Compound & Space group & Case & Theory & Remark & Result \\
\hline
amorphous indium gallium zinc oxide with an atomic ratio of In:Ga:Zn = 4:2:3 & - & H atom (neighbours Zn at 1.57 Å (which has 3 O), In at 2.16 Å (5 O); nearest O at 2.81 and 2.98 Å) at an O vacancy holding one H (charge 0; as H on metal; the missing O was bonded to 3 In and 1 Zn; nearest metals In at 1.9 Å, In at 2.4 Å, Zn at 2.5 Å, In at 2.6 Å and Zn at 3.6 Å) & HSE06 on r²SCAN geometries & not checked against measurements; a learned potential made the glass; it may ionize in a larger cell; this form is never the stable one in HSE06 & ¹H Fermi contact hyperfine coupling 86 MHz; principal ¹H hyperfine coupling constant of least magnitude 81.0 MHz; principal value of A(¹H) with the second-largest magnitude 82.0 MHz; ¹H HFCC (largest-magnitude principal component) 94.0 MHz \\
GaSb & F-43m & Mg on Ga's site at the Ga core of the 90° Shockley partial, Burgers vector 1/6⟨112⟩, line along ⟨110⟩, glide plane (111), core structure: glide set, with the double-period reconstruction, one defect per 17.3 Å of line & DFT-r2SCAN & - & nearest-neighbour distance of Mg in the bulk, charge state -1 2.74 Å; Lowdin charge of Mg, bulk defect in charge state -1 1.35 e \\
Ta2AlC & P63/mmc & V migration by the vacancy mechanism, on Al's site, paired with a vacancy of Al & DFT-r2SCAN & this method missed its lab check & Q at fixed vacancy concentration 1.23 eV \\
hydroxylated low-cristobalite SiO₂(101) with 4.9 non-geminal silanols per nm² & - & etch step (*O)2(*S)SiF + HF(g) + NH3(g) → (*O)(*S)SiF2 + *OH + NH3(g) (HF breaking the Si-O back bond, with NH3 as the proton's relay; S in place of one of the site's O neighbours), 1.63 nm² supercell & r²SCAN+rVV10 & - & ΔZPE of reaction (separated reactants → separated products) 0.09 eV \\
nickel disilicide (NiSi₂) & - & (375) face, fluorite structure, unreconstructed, stoichiometric, vicinal to (111), terraces terminated by a complete Si-Ni-Si trilayer, second most stable edge termination in PBEsol at mid-range chemical potentials, lowest-coordinated atom 5-fold Si & RPBE on rescaled PBEsol geometries & not checked against measurements & E_surf 1.1 J/m^2 \\
gas-phase dissociative ionization e⁻ + HfF2(NMe2) → HfF2 + NMe2⁺ (rearranged) + 2 e⁻ & - & - & CCSD(T)//ωB97X-D3(BJ) & not checked against measurements; the spin-orbit correction may lower a closed shell slightly too much & 0 K thermochemical threshold energy 9.55 eV \\
interstitial O₂ molecule in a-InGaO with In:Ga = 1:1 & - & mean across sites adjacent to voids & r²SCAN + transition-state theory & a learned potential made the glass; not checked against measurements; only 4 of 8 sites gave a value; it may sooner change its charge at most sites; a lower hop is often missed; one hop doesn't show how mobile it is & log10 of the lowest-energy-barrier O₂ hop rate per second at 100 °C (charge 0) -20.5; log10 of the lowest-energy-barrier O₂ hop rate per second at 250 °C (charge 0) -11.1; log10 of the lowest-energy-barrier O₂ hop rate per second at 400 °C (charge 0) -5.9 \\
bare Mo(110) & - & band of the in-plane vibration of H bonded to three Mo (the lower in wavenumber of 2 such; one mode per cell) at the reacting site after the step C5H5* → C5H4* + H* (earlier: Cp is adsorbed alone), 1.1 nm² cell & DFT-PBEsol & such values missed their lab check in r2SCAN+rVV10; the product may have lower forms & vibrational frequency in the harmonic approximation 818 1/cm \\
formation of the NbCl₄(AsH₃)⁺/Cl⁻ ion pair in electron collisions with free NbCl₅(AsH₃) molecules & - & - & CCSD(T)//ωB97X-D3(BJ) & not checked against measurements & 0 K thermochemical threshold energy 6.82 eV \\
gaseous Ru(CO)4(NMe3) & - & name: tetracarbonyl(trimethylamine)ruthenium & G0W0@ωB97X-D3(BJ)//ωB97X-D3(BJ) & not checked against measurements & binding energy of occupied level 7, counted from the highest, with levels of like energy grouped 14.7 eV; binding energy of occupied level 8, counted from the highest, with levels of like energy grouped 15.1 eV; binding energy of occupied level 9, counted from the highest, with levels of like energy grouped 15.2 eV; binding energy of occupied level 10, counted from the highest, with levels of like energy grouped 15.6 eV; binding energy of occupied level 11, counted from the highest, with levels of like energy grouped 17.0 eV; binding energy of occupied level 12, counted from the highest, with levels of like energy grouped 17.4 eV \\
diamond cubic Si & Fd-3m & Bi on Si's site next to interstitial F, net spin 0 μB at charge +2 and 1 μB at charge +1 & DFT-r2SCAN & one charge is never the lowest (negative U); the pair isn't bound at some charges; such values missed their lab check & structural relaxation energy of the q = +2 state from the atomic positions of the q = +1 state 0.09 eV; Huang–Rhys factor in charge state +2, starting from the geometry of charge state +1 5.8; effective phonon energy at charge +2, +2/+1 configuration coordinate 16 meV; effective phonon energy at charge +1, +2/+1 configuration coordinate 13 meV; emission FWHM at 0 K for hole capture in charge state +1 0.10 eV \\
gallium nitride (GaN) & - & Si_N center, net charge -1 e & r²SCAN + T-matrix & not checked against measurements; the defect's scattering is probably a little low; a charged defect's resonance can depend on the cell's size; the change in the bonds probably reaches beyond the atoms calculated & frequency of the lowest phonon-scattering resonance, sharp or broad, determined from scattering phase shifts 4.0 THz \\
zirconium silicate (ZrSiO₄) & I4₁/amd & (P_Si–La_Zr) defect complex, lowest formation energy configuration for each q & DD-r²SCAN & the supercell may bias an open shell's anisotropy; not checked against measurements & lowest principal value of the defect elastic dipole, q = +1, Fermi energy at the valence-band maximum (expansion positive) 23.0 eV; second-largest principal value of the elastic dipole tensor P_ij at q = +1 with the Fermi level at the valence band edge (positive sign for expansion) 25.1 eV; highest elastic dipole principal value for the defect with charge +1, Fermi level at the top of the valence band (expansion positive) 25.8 eV \\
Si0.5Ge0.5(100)-(2×1), with one H on each dimer atom & - & etch step (*Ge)2(*SiH)Ge• + HCl(g) → (*Ge)2(*SiH)GeCl + H(g) (the dangling bond taking Cl from HCl), 1.22 nm² cell & HSE06-D3(BJ)//r²SCAN+rVV10 with a CCSD(T) cluster correction & this method missed its lab check on barriers; one random arrangement of the alloy; semilocal DFT tends to lower or remove radicals' barriers & intrinsic activation barrier (referenced to the adsorbed reactants) 1.27 eV; barrier height relative to the separated reactants 1.09 eV; reverse activation energy relative to the adsorbed products 0.26 eV; overall activation barrier including desorption (largest uphill energy difference from any state to a later one) 1.27 eV \\
gas-phase reaction BCl₂OH + H₂O → BCl(OH)₂ + HCl & - & - & PW6B95-D3(BJ)//ωB97X-D3(BJ) & - & heat of reaction ΔH at 298 K -50.8 kJ mol⁻¹ \\
Ga₂O₃ (amorphous) & - & Ga atom (bonded to 4 O; 2.53 Å from the defect) at interstitial H (charge -1; as a hydroxyl; nearest metals Ga at 2.5 Å, Ga at 2.5 Å, Ga at 2.7 Å, Ga at 3.2 Å and Ga at 3.2 Å) & DFT-r2SCAN & such values missed their lab check; a learned potential made the glass; metals trap two of the electrons; the sign means little, as η is near 1 & NQCC C_Q for Ga-71 18.2 MHz; asymmetry η_Q of the quadrupole coupling tensor 0.98 \\
antipolar orthorhombic (Pbca) Hf0.5Zr0.5O2 with La on 6.25% of the cation sites and Ta on 6.25% of the cation sites & - & clamped to the polar phase's (001) plane at -2% biaxial strain, in its own lowest orientation, one quasi-random Hf14Zr14La2Ta2O64 cell & r²SCAN+rVV10 & - & effective coordination number of Ta 6.7; mean interatomic distance from Ta to its bonded neighbors 2.052 Å; effective coordination number of O 3.3; mean interatomic distance from O to its bonded neighbors 2.139 Å \\
product-side complex on the gas-phase ligand-exchange pathway from Ta(CH₃)₂F₃ + Al(CH₃)₃ to Ta(CH₃)₃F₂ + Al(CH₃)₂F & - & total electron spin 0 & PW6B95-D3(BJ)//ωB97X-D3(BJ) & not checked against measurements & relative enthalpy at 298 K (vs. separated reactants) -118.1 kJ mol⁻¹ \\
GaAs & F-43m & Cd on Ga's site at the As core of the 90° Shockley partial, Burgers vector 1/6⟨112⟩, line along ⟨110⟩, glide plane (111), core structure: glide set, with the double-period reconstruction, one defect per 16.0 Å of line & HSE06 on r²SCAN geometries & not checked against measurements & most stable charge state at the dislocation core with the Fermi level at mid-gap -1 e; most stable charge state in the bulk with the Fermi level at mid-gap -1 e \\
low-density a-InGaZnO₄ model with ρ = 5.53 g·cm⁻³ & - & In atom (bonded to 6 O; 3.98 Å from the defect) at interstitial H (charge +1; as a hydroxyl; nearest metals Ga at 2.3 Å, Zn at 2.3 Å, Zn at 2.7 Å, Ga at 2.8 Å and In at 3.0 Å) & DFT-r2SCAN & not checked against measurements; a learned potential made the glass; without the cell's charged background, about 0.2 eV higher per unit of positive charge; with the core hole its sign may differ & ΔE_B(In 1s, initial state) with respect to the pristine-film In average -0.11 eV; ΔE_B(In 1s, initial state) with respect to the same site in the defect-free cell 0.09 eV \\
free-standing (101) slab of polar orthorhombic (Pca21) HfO₂ with 8 cation layers & - & polar axis [001], 1 added O (peroxo) per side per 36 Å² cell & r²SCAN on r²SCAN+rVV10 geometries & not checked against measurements; it may have no barrier to the lower form; only metastable & difference in vacuum energy level, positively poled face minus negatively poled face -2.95 eV \\
molybdenum disilicide (MoSi₂) & I4/mmm & cleavage fracture on a (001) plane decorated with Sn_Si substitutional defects, C11b structure, 2.44 Sn per nm² or 1 per 4 primitive cells of the plane, charge-neutral cell, cleaved between atomic planes 1.33 Å apart, Si-terminated on both sides & RPBE on rescaled r²SCAN geometries & not checked against measurements & change in rigid work of separation per Sn atom relative to the pure crystal -1.56 eV; peak cohesive stress in unrelaxed cleavage, approximated by the stress at r2SCAN's peak-stress opening 27.9 GPa; relative change in maximum cleavage stress with respect to the pristine crystal, estimated at the separation where the r²SCAN traction peaks -13.4 % \\
reaction Ru(C6H6)(chd)* → Ru(cyclo[CCHCHCHCHCH])(chd)* + H* on Al-terminated RuAl(100) precovered with 1.2 chd per nm² & - & 1.61 nm² cell, chd: 1,3-cyclohexadiene & rev-vdW-DF2 & this method missed its lab check on clean surfaces' barriers; the barrier may be too low, as DFT didn't follow the whole path & forward barrier E_a,fwd, referenced to the adsorbed reactant 0.70 eV; change in transition-state energy from the clean surface, with both energies relative to the gas -0.11 eV \\
wet-etch step in which aqueous F⁻ breaks the Si-Ge bond of the SiGe cluster model SiH₂(GeH₃)-GeH₃ & - & 4 additional explicit water molecules, 1 M etchant, associative mechanism & ωB97M-V/SMD//B3LYP-D4 & this method missed its lab check & ΔG_RC relative to isolated reactants (T = 25 °C) 26.0 kJ mol⁻¹; first transition-state free energy referenced to the reactants at infinite separation (silicon–fluorine bond formation, 25 °C) 52.4 kJ mol⁻¹; Gibbs free energy at 25 °C of adduct intermediate Int1 referenced to the infinitely separated reactants 44.2 kJ mol⁻¹; G(INT2) − G(separated reactants) at 25 °C (bond broken, new group on the center) 60.7 kJ mol⁻¹; relative Gibbs energy of IM3 at 25 °C (bond broken, new group bound to the center, separated reactants = 0) 63.5 kJ mol⁻¹; free energy of the H-transfer transition state TS4 relative to the isolated reactants at 25 °C 78.1 kJ mol⁻¹ \\
Ge-Ge bond cleavage by HF in the germanium cluster model GeH₂(GeH₃)-GeH₃ in water & - & no further explicit solvent waters, etchant at 1 M, direct pathway, no adduct & r²SCAN-D4/SMD//B3LYP-D4 & this method missed its lab check; ωB97M-V's barriers for Ge and SiGe are far above those from measured etch rates & Gibbs free energy of activation ΔG‡ at 25 °C for the greatest climb from the reactants or any previously reached minimum 183.1 kJ mol⁻¹; log10 of the Eyring rate constant per bond (s⁻¹) at 25 °C and 1 M etchant -19.3 \\
F at the Σ5 symmetric tilt grain boundary on the (210) plane with [001] tilt axis in fcc Au & - & solute swapped for an Au atom 0.7 Å from the plane of the boundary, one per 0.76 nm² of boundary area & DFT-r2SCAN & this method missed its lab check & ΔE_seg (bulk Au substitutional reference, negative = exothermic segregation) -0.15 eV \\
cubic STO & Pm3̄m & Ir_Ti center & DD-RSH-CAM & not converged with the cell's size; spin-orbit coupling matters here, and is left out; less sure for a partly filled d or f shell & transition level ε(3+/2+) measured from the VBM 0.79 eV; transition level ε(3+/2+) measured down from the CBM 3.48 eV \\
reaction Ni(PF3)4(g) + 1/2 Si2Cl6(g) + 3/2 H2(g) → NiSi(s) + 4 PF3(g) + 3 HCl(g) & - & - & rev-vdW-DF2 & this method missed its lab check, putting depositions too far uphill & free energy of reaction, ΔG_r, at 200 °C and a partial pressure of 1 bar for each gas -0.22 eV; free energy of reaction, ΔG_r, at 300 °C and a partial pressure of 1 bar for each gas -0.84 eV; free energy of reaction, ΔG_r, at 400 °C and a partial pressure of 1 bar for each gas -1.46 eV \\
In migration along the hcp Ru (112̄1)[11̄00] symmetric tilt GB & - & - & DFT-r2SCAN & this method missed its lab check & relative energy of substitutional In, referenced to the most stable In state there 0.00 eV; energy of the In_Ru–V_Ru pair relative to the most stable In state there 1.30 eV \\
aqueous cleavage of the Si-O bond of SiF₃-OSiH₃ (a cluster model of SiO₂) by water (helped by acetic acid) & - & 3 additional explicit water molecules, 1 M etchant, associative mechanism & ωB97M-V/C-PCM//B3LYP-D4 & this method missed its lab check; no saddle was found, so a constrained structure stands in for it & first transition-state free energy referenced to the reactants at infinite separation (silicon–oxygen bond formation, 25 °C) 32.4 kJ mol⁻¹ \\
Si3H8 adsorbed on Si-terminated C54-TiSi2(111) precovered with 3.9 (Cp) per nm² & - & supercell area of 1.82 nm² & rev-vdW-DF2 & it may split as it lands; the layer has a lower arrangement that the search missed & net Bader charge of the adsorbate 0.00 e; adsorption-induced work function shift Δφ 0.07 eV; highest unscaled harmonic adsorbate frequency ω_max 2162 1/cm \\
SiI₂OCH₃ on Si-terminated NbSi₂(101̄2) with 11.7 O atoms per nm² preadsorbed & - & supercell area of 1.53 nm² & rev-vdW-DF2 & the surface itself rearranges; the layer rearranges into a lower form than its reference; may include a further rebuilding of the surface & shortest adsorbate-to-substrate O–Si bond distance 1.85 Å; shortest adsorbate-to-substrate Si–Nb bond distance 2.58 Å; shortest silicon-silicon bond from adsorbate to surface 2.63 Å; shortest adsorbate-to-substrate I–Si bond distance 2.73 Å; d_max(C-H) within the adsorbate 1.10 Å; C-O bond length of the adsorbed species 1.46 Å \\